Calculated properties

[GGA-PBEsol] Mo2Nb (P-3m1, #164), (10-10) surface plane, 7.8 Å film: electron work function = 4.0 eV